Calculations on a single Ru adatom on a 1-ML pseudomorphic Ru film on Ta(110) with RPBE (remark: not checked against measurements; the adatom is partly embedded, or the surface buckles under it; the clean slab's structure differs between functionals; the added element's arrangement is assumed) yield an adatom–surface atom exchange barrier, E_ex of 0.443 eV.